Within r²SCAN+rVV10, the Co monomer on Cu(111) with a quarter of the first-layer atoms replaced by Si (remark: this method missed its lab check on metal adatoms; the added element's arrangement is assumed) is found to have an Eb of the adatom relative to the free atom (negative = bound) of -3.148 eV.
the Cu monomer on Ru(0001) with a quarter of the first-layer atoms replaced by Ta was studied in PBEsol (remark: the same calculation in r2SCAN+rVV10 missed its lab check on metal adatoms; the added element's arrangement is assumed), where its Eb of the adatom relative to the free atom (negative = bound) equals -3.862 eV.